First-principles data

[r²SCAN] RbBrCl3 [I4/mmm]: enthalpy of formation = -0.93 eV atom⁻¹
[HSE] SrAl2O(BO3)2 [R-3c]: enthalpy of formation = -2.96 eV atom⁻¹